Q: What does HSE06 hybrid DFT give for ScCu2Zn (Fm-3m)?
A: The calculated band gap is 0.00 eV.

Task: estimate the r2SCAN+SOC result for tetragonal Mo7Ta (P4/mmm, no. 123).
Answer: volume 15.9 Å³ per atom